decomposition of surface-bound Ir(CH3C(O)CHC(CH2)O) to adsorbed Ir and adsorbed CH3C(O)CHC(CH2)O on iridium (100) / harmonic transition-state theory on r²SCAN+rVV10//rev-vdW-DF2 (remark: the same calculation in rev-vdW-DF2 missed its lab check on barriers; the barrier may be too low, as DFT didn't follow the whole path) / decadic logarithm of the forward rate coefficient in s⁻¹ at 200 °C: 5.0 / decadic logarithm of the forward rate coefficient in s⁻¹ at 300 °C: 6.3 / decadic logarithm of the forward rate coefficient in s⁻¹ at 400 °C: 7.3 / log10 of the site-normalized backward rate constant in s⁻¹ at unit coverages, 300 °C: 7.4
the reaction CH3CHCHC* → CH3CCHC* + H* on Rh(100) / harmonic transition-state theory on rev-vdW-DF2 (remark: this method missed its lab check on barriers) / decadic logarithm of the forward rate coefficient in s⁻¹ at 200 °C: 6.0 / decadic logarithm of the forward rate coefficient in s⁻¹ at 300 °C: 7.2 / decadic logarithm of the forward rate coefficient in s⁻¹ at 400 °C: 8.0 / log10 of the site-normalized backward rate constant in s⁻¹ at unit coverages, 300 °C: 6.9
surface reaction SiH4* → SiH3* + H* on silicon-terminated tetragonal MoSi2(112) precovered with 1.8 C6H6/nm², 1.65 nm² cell / harmonic transition-state theory on optB88-vdW//rev-vdW-DF2 (remark: the same calculation in rev-vdW-DF2 missed its lab check on clean surfaces' barriers) / decadic logarithm of the forward rate coefficient in s⁻¹ at 200 °C: 6.3 / decadic logarithm of the forward rate coefficient in s⁻¹ at 300 °C: 7.1 / decadic logarithm of the forward rate coefficient in s⁻¹ at 400 °C: 7.7 / log10 of the reactive sticking probability at 300 °C, assuming no blocking by the layer: -3.5
elementary step CH3NC(CH3)NCH2* + * → CH3NC(CH3)NCH* + H* on NiAl(100) with Al termination / harmonic transition-state theory on RPBE//rev-vdW-DF2 / decadic logarithm of the forward rate coefficient in s⁻¹ at 200 °C: 0.2 / decadic logarithm of the forward rate coefficient in s⁻¹ at 300 °C: 2.4 / decadic logarithm of the forward rate coefficient in s⁻¹ at 400 °C: 3.9 / log10 of the site-normalized backward rate constant in s⁻¹ at unit coverages, 300 °C: 4.5 / log10 of the probability of reaction per surface impingement from the gas at 300 °C: 0.0
the reaction MoO2(acac)2* + O* → MoO2(CH3C(O)CHC(CH2)O)(acac)* + OH* on Mo(111), acac: acetylacetonate / harmonic transition-state theory on rev-vdW-DF2 (remark: this method missed its lab check on barriers) / log10 of the forward rate constant in site⁻¹ s⁻¹ at 200 °C and unit coverages: 5.4 / log10 of the forward rate constant in site⁻¹ s⁻¹ at 300 °C and unit coverages: 6.7 / log10 of the forward rate constant in site⁻¹ s⁻¹ at 400 °C and unit coverages: 7.6
the reaction HCHO* → CH2* + O* on Ru(0001) precovered with 5.9 C2H5 per nm², 1.02 nm² cell / harmonic transition-state theory on rev-vdW-DF2 (remark: this method missed its lab check on clean surfaces' barriers) / decadic logarithm of the forward rate coefficient in s⁻¹ at 200 °C: 4.2 / decadic logarithm of the forward rate coefficient in s⁻¹ at 300 °C: 5.8 / decadic logarithm of the forward rate coefficient in s⁻¹ at 400 °C: 6.9